1. Ba3Sr2Au2 (C2/m), 197Au Mössbauer spectrum: r²SCAN Mössbauer quadrupole splitting of gold 0.64 mm/s, Au-site V<sub>zz</sub> 5.67 ×10²¹ V/m², quadrupole asymmetry parameter for gold 0.66
2. NiRh<sub>4</sub>Ir<sub>2</sub>Pt<sub>2</sub> (C2/m, monoclinic), iridium-193 Mössbauer spectra: r²SCAN Mössbauer quadrupole splitting of iridium -0.81 mm/s, Ir-site V<sub>zz</sub> -5.19 ×10²¹ V/m², quadrupole asymmetry parameter for iridium 0.32